Calculated properties

PET-OMAD-S+D3(BJ) (machine-learned potential) predicts that hexagonal Ba₃NAs in #194 has a volume per atom of 27.9 A^3/atom.
r2SCAN meta-GGA gives NaLaVO4 in P4/nmm (-1.5% uniaxial strain along [001]) (remark: not the ground state) an average lateral strain of 0.548 %.
PBEsol+DMFT predicts that cubic Mn₃ZnC in #221 (biaxially strained by -1.2% in the (110) plane) has a largest paramagnetic-state d-shell local moment at long times of 2.567 Bohr magnetons and a maximum short-time (τ = 0) d-shell moment of 3.009 Bohr magnetons.
CHGNet 0.3.0 (machine-learned potential) predicts that rhombohedral VPbO₂ in #166 (ε_[11̄00] = +1%, uniaxial) has a lowest optical phonon frequency at Γ (imaginary shown as negative) of -43.89 cm⁻¹.
GW (G0W0 from PBEsol) gives cubic digold sulfide in #224 (at 4 GPa) a calculated VBM–CBM gap of 2.57 eV.
rev-vdW-DF2 gives orthorhombic GeSSe in #31 a compression modulus of 38 GPa.
vdW-DF3-opt2 predicts that rhombohedral Ag₃AuTe₂ in #155 (remark: doubtful) has an electron band mass of 0.28 m₀.
DFT (PBEsol) predicts that tetragonal YMn₂GeSi in #107 (remark: without LO-TO splitting) has a highest optical phonon frequency at Γ of 393 cm⁻¹.
HSE06 hybrid DFT gives PtSi3C3Sn in Pm a calculated VBM–CBM gap of 0.00 eV.
evGW0@r2SCAN predicts that tetragonal ordered MgS₀.₅Te₀.₅ in #122 has a calculated minimum vertical band gap of 4.264 eV.
vdW-DF2 predicts that hexagonal ordered GaTe₀.₅Se₀.₅ in #187 (ε_[112̄0] = +2.4%, uniaxial) has a strain energy E_s of 2.790 meV atom⁻¹ and a tension-positive uniaxial stress of 1.188 GPa.
r2SCAN+D3(BJ) predicts that trigonal As₅P₃ in #156 has a lowest optical phonon frequency at Γ (imaginary shown as negative) of 81.67 cm⁻¹.
HSE06+BSE gives monoclinic SnHfSi₂O₈ in #12 (with the lattice vectors of SnGeSi₂O₈) a lowest direct exciton binding energy of 0.452 eV and a BSE refractive index at 589 nm of 1.963.
HSE06 hybrid DFT gives NaSnBr3 in Cmc21 a calculated VBM–CBM gap of 3.01 eV.
HSE06 hybrid DFT gives TiTaInC in P-6m2 (on the lattice of TiVInC) a calculated VBM–CBM gap of 0.00 eV.
DFT-LDA gives rhombohedral KSc₂NbO₆ in #146 (remark: doubtful) a hole conductivity effective mass (directional harmonic mean) of 1.911 m₀.
DFT-LDA gives cubic AgSnSb in #216 (ε_[001] = +1.5%, uniaxial) (remark: doubtful) a lowest optical phonon frequency at Γ (imaginary shown as negative) of 67.10 cm⁻¹.
r2SCAN+D3(BJ)-ATM gives monoclinic YSeO₃F in #11 (remark: without LO-TO splitting) a highest optical phonon frequency at Γ of 868 cm⁻¹.
r2SCAN meta-GGA predicts that orthorhombic Sc₂S₂Te in #71 has a lattice parameter along the a axis of 3.917 Å, a lattice parameter b of 5.100 Å, a c of 12.64 Å, a ρ of 3.704 g/cc, a mean nearest-neighbour distance of 2.640 Å and a shortest S–X distance (X in the first shell) of 2.573 Å.
r2SCAN meta-GGA predicts that monoclinic BeP in #12 has a volume per atom of 14.9 A^3/atom.
PET-OMat-S (machine-learned potential) predicts that Cs3Ag3Sb2 in R-3m has a volume per atom of 39.4 A^3/atom.
r2SCAN meta-GGA gives rhombohedral Mg₂Zn₃Al in #166 (biaxially strained by +1.6% in the (0001) plane, cell otherwise fixed) an average DOS within approximately ±0.2 eV of the Fermi level of 0.315 states/eV per atom, a strain energy E_s of 4.172 meV atom⁻¹ and a mean in-plane stress σ_∥ (positive = tensile) of 2.410 GPa.
DFT (PBEsol) gives trigonal CoPdNi₄ in #156 (uniaxial [112̄0] strain of +2.4%, laterally clamped) (remark: without LO-TO splitting) a highest optical phonon frequency at Γ of 289 cm⁻¹.
B3LYP+SOC gives rhombohedral ordered ZnS₀.₂₅Se₀.₂₅Te₀.₅ in #160 a calculated VBM–CBM gap of 1.30 eV.